First-principles data

formula; system; functional; remark; reactant-state energy relative to the neutral site and a H atom in vacuum [eV]
regular Si-O bond near the interface of HfO2/nitrided SiO2 on Si(001); 1.4 Å into the amorphous SiO2 from interface 2, the first interface of SiO2 with HfO2, total charge 0, reaction: among the atoms of Si-O + a free H atom, a step that breaks Hf-O and Hf-O and forms Hf-O, Hf-O, Hf-O and O-H; HISS; "one path at one site in one model; may include a change elsewhere in the stack; not checked against measurements"; 0.01
O vacancy near the SiO2 interface on the polar faces of 4H-SiC (model 4); 3.3 Å into the amorphous SiO2 from interface 1, the Si face, (0001), of 4H-SiC against SiO2, total charge 0, reaction: Si-Si + a free H atom → Si• + H-Si, or a bridge of H; HISS; "one path at one site in one model; may include a change elsewhere in the stack; the start is hardly a minimum; not checked against measurements"; 0.03